DFT results

crystal  space group  method  result
CuCdCr4O8  I-4m2  r²SCAN+U shifted to the HSE06 gap  refractive index at 589 nm (across c) 2.77; refractive index at 589 nm (along c) 2.33
Li6NiFe(CO3)2(PO4)2  No. 6  r²SCAN+U shifted to the HSE06 gap  refractive index at 589 nm (along b) 1.61; refractive index at 589 nm (at 27° from a) 1.68; refractive index at 589 nm (at 21° from c) 1.71